Computed values

We ran rev-vdW-DF2 on MgIBr in P3m1 and found that its magnetic moment is 0.0 μB per atom. When Cs₂TlSb₃O₆ in C2, no. 5 is calculated with r²SCAN+rVV10, the magnetic moment is 0.0 μB per atom. We ran r2SCAN meta-GGA on Li4RuRhSi3 in Imm2 and found that its magnetic moment is 0.0 μB per atom. We ran r2SCAN meta-GGA on Zr6PtBi2 in P-62m and found that its magnetic moment is 0.0 μB per atom. We ran r2SCAN meta-GGA on La₃Os₄Ge₁₆ (lanthanum osmium germanide) in I4/mmm, no. 139 and found that its magnetic moment is 0.0 μB per atom. We ran DFT (PBEsol) on Na₃Li₄Zn₃Cl₁₃ (sodium lithium zinc chloride) in P6₃, no. 173 and found that its magnetic moment is 0.0 μB per atom. When AlB2-type chromium diboride in P6/mmm, no. 191 is calculated with r2SCAN meta-GGA, the magnetic moment is 0.0 μB per atom. We ran r2SCAN meta-GGA on HfNiGa intermetallic in P6̄2m, no. 189 and found that its magnetic moment is 0.0 μB per atom.